Computed values

compound  case  theory  remark  result
formation of SiHOCH(CH3)2* and an adsorbed hydrogen atom from SiH2OCH(CH3)2* on silicon-terminated C49-type TiSi2(021) (Miller indices for a < c < b)  -  RPBE//rev-vdW-DF2  -  reaction barrier measured from the adsorbed reactant 0.52 eV
the reaction RuH2(PF3)2* → RuH2(PF3)* + PF3* on Ru(0001)  -  r2SCAN+rVV10//rev-vdW-DF2  the same calculation in rev-vdW-DF2 missed its lab check; a ligand is bound by another atom than usual; an earlier saddle may be higher  reaction barrier measured from the adsorbed reactant 0.45 eV
CH3CH* → CH2CH* + H* on Al/Ir-terminated IrAl(110)  -  RPBE//rev-vdW-DF2  -  reaction barrier measured from the adsorbed reactant 0.67 eV
SiH3SiH2* decomposition to SiH3* + SiH2* on an Ni-terminated δ-Ni2Si(100) slab with axes labelled so that b < a < c  -  RPBE//rev-vdW-DF2  a bond is so stretched that an adsorbate may be little more than its pieces; the barrier may be too low, as DFT didn't follow the whole path  reaction barrier measured from the adsorbed reactant 0.42 eV
the reaction SiBrN(CH3)2* → N(CH3)2* + SiBr* on Si-terminated hexagonal MoSi2(10-11)  -  optB88-vdW//rev-vdW-DF2  the same calculation in rev-vdW-DF2 missed its lab check; the saddle has no imaginary mode on a rigid slab; the surface itself rearranges  reaction barrier measured from the adsorbed reactant 0.35 eV
decomposition of surface-bound CH3CHC(O)CHCHC to surface-bound CH2CHC(O)CHCHC and hydrogen adatom on Rh(211)  -  r2SCAN+rVV10//rev-vdW-DF2  the same calculation in rev-vdW-DF2 missed its lab check; the slab's lower magnetic state isn't used  reaction barrier measured from the adsorbed reactant 0.25 eV
reaction Ir(MeCp)(cod)* → Ir(cod)* + (MeCp)* on Ir(111) precovered with 0.6 (MeCp) per nm²  1.61 nm² cell, cod: 1,5-cyclooctadiene  r2SCAN+rVV10//rev-vdW-DF2  the same calculation in rev-vdW-DF2 missed its lab check on clean surfaces' barriers; the saddle is mainly another motion than the bond's breaking  reaction barrier measured from the adsorbed reactant 1.05 eV
decomposition of surface-bound CH3OH to surface-bound CH2OH and hydrogen adatom on Mo(321)  -  rev-vdW-DF2  this method missed its lab check  reaction barrier measured from the adsorbed reactant 0.67 eV; transition-state level on the energy profile, with the gas-phase reactant as zero -0.37 eV
reaction Ni(tmeda)(CH3)Cl* → Ni(tmeda)Cl* + CH3* on Al/Ni-terminated NiAl(110)  tmeda: tetramethylethylenediamine  rev-vdW-DF2  this method missed its lab check; a bond is so stretched that an adsorbate may be little more than its pieces; the saddle has no imaginary mode on a rigid slab  reaction barrier measured from the adsorbed reactant 0.14 eV
reaction Rh(C2H4)2(Cp)* → Rh(C2H4)(Cp)* + C2H4* on Al/Rh-terminated RhAl(110)  -  rev-vdW-DF2  this method missed its lab check; only an estimate, as no saddle converged  reaction barrier measured from the adsorbed reactant 1.46 eV; transition-state level on the energy profile, with the gas-phase reactant as zero 0.68 eV
the reaction Pt(CH2CHCH2)(CH2CHCH)* → Pt(CH2CHCH2)* + CH2CHCH* on Si-terminated PtSi(011) (axes b < a < c)  -  rev-vdW-DF2  this method missed its lab check; the barrier may be far too high, as the path may not begin at the reactant's lowest pose; DFT didn't follow the whole path  reaction barrier measured from the adsorbed reactant 0.86 eV
*AlH(CH3)2Br → *AlH(CH3)2 + *Br on Al3Ta(110) (Al-terminated)  -  RPBE//rev-vdW-DF2  the barrier may be too low, as DFT didn't follow the whole path  reaction barrier measured from the adsorbed reactant 0.80 eV
reaction Al(CH3CH(CH2)CH3)(iPr-amd)* → Al(iPr-amd)* + CH3CH(CH2)CH3* on Al-terminated θ-CuAl2(001)  iPr-amd: N,N'-diisopropylacetamidinate  r2SCAN+rVV10//rev-vdW-DF2  the same calculation in rev-vdW-DF2 missed its lab check; the saddle has no imaginary mode on a rigid slab  reaction barrier measured from the adsorbed reactant 0.60 eV
Ti(NH2)I3* → Ti(NH)I3* + H* on N/Ti-terminated TiN(100)  -  RPBE//rev-vdW-DF2  -  reaction barrier measured from the adsorbed reactant 1.36 eV
the reaction CH2C(NH)NH2* → CH2C(N)NH2* + H* on Ni/Si-terminated NiSi(111)  -  rev-vdW-DF2  this method missed its lab check  reaction barrier measured from the adsorbed reactant 1.12 eV
Mo(NH2)F2(ad) → Mo(NH2)F(ad) + F(ad) on β-Mo2N(001) (Mo/N-terminated)  -  rev-vdW-DF2  this method missed its lab check  reaction barrier measured from the adsorbed reactant 0.51 eV
Co(CO)3* → Co(CO)2* + CO* on Si-terminated CoSi2(111) with 16.1 preadsorbed Si atoms/nm²  A = 1.12 nm²  optB88-vdW//rev-vdW-DF2  the same calculation in rev-vdW-DF2 missed its lab check on clean surfaces' barriers  reaction barrier measured from the adsorbed reactant 0.27 eV; reverse activation energy relative to the separately adsorbed products 0.30 eV
SiCH3(ads) → CH3(ads) + Si(ads) on CoSi(100) (Co/Si termination)  -  r2SCAN+rVV10//rev-vdW-DF2  the same calculation in rev-vdW-DF2 missed its lab check; the slab's lower magnetic state isn't used  reaction barrier measured from the adsorbed reactant 1.08 eV